DFT results

Ca2BN2Br [R-3m]
functional: DFT-HSE06
formation energy: -1.50 eV atom⁻¹